DFT results

BaSr$_2$Fe$_2$O$_6$ (101) surface (#139), 7.6 Å thick film / HISS (remark: not the ground state) / max. atomic spin moment m$_s$ 4.050 Bohr magnetons
Ba2V3O9 (P21), Cr substituting for V (site 3 of 3), 1 in 6 / DFT (PBEsol) (remark: doubtful: differences from other cells or methods may come from unequal k-meshes, smearings or other settings) / max. atomic spin moment m$_s$ 2.139 Bohr magnetons
NaOsOCl$_4$ (#12) / HSE06+D3(BJ) (remark: doubtful) / max. atomic spin moment m$_s$ 0.699 Bohr magnetons
NaFeAlH$_6$ (#149), neutral F interstitial (F$_{i}$), 72-atom simulation cell / DFT (r2SCAN) (remark: doubtful: the cell's symmetry or starting geometry may have kept it from a lower structure) / max. atomic spin moment m$_s$ 0.150 Bohr magnetons
NpSeO$_5$ (#11) / rVV10 / max. atomic spin moment m$_s$ 0.800 Bohr magnetons
Sr3CuPtO6 (C2/c) / r2SCAN+rVV10 (remark: not the ground state) / max. atomic spin moment m$_s$ 0.634 Bohr magnetons
RuMn$_3$S$_6$ (#148) / HSE12s (remark: not the ground state) / max. atomic spin moment m$_s$ 4.325 Bohr magnetons
LiSrCrF6 (P312) / mBJ / max. atomic spin moment m$_s$ 2.751 Bohr magnetons
MnS$_2$, nanosheet / mBEEF / max. atomic spin moment m$_s$ 3.196 Bohr magnetons
RbCo$_2$Se$_2$ (101) surface (#139), 7.4 Å thick film / HISS / max. atomic spin moment m$_s$ 2.325 Bohr magnetons
Fr$_2$Ni$_3$S$_4$ (110) surface (#69), 7.6 Å thick film / DFT (PBEsol) / max. atomic spin moment m$_s$ 0.459 Bohr magnetons
Ni$_8$N (111) surface (#225), 16.4 Å thick film / hybrid DFT (HSE06) / max. atomic spin moment m$_s$ 0.995 Bohr magnetons
LaCoPO (P4/nmm), (100) surface, 3.9 Å film / vdW-DF-C09 / max. atomic spin moment m$_s$ 0.000 Bohr magnetons
TiBr$_2$I (#63) / HSE06+D3(BJ) (remark: doubtful: the cell's symmetry or starting geometry may have kept it from a lower structure) / max. atomic spin moment m$_s$ 0.216 Bohr magnetons
FeTa2O6 (C2/m), (010) surface, 7.5 Å film / r2SCAN+rVV10 / max. atomic spin moment m$_s$ 3.516 Bohr magnetons
VInF3 (C2/m), (010) surface, 8.0 Å film / DFT (PBEsol) / max. atomic spin moment m$_s$ 1.912 Bohr magnetons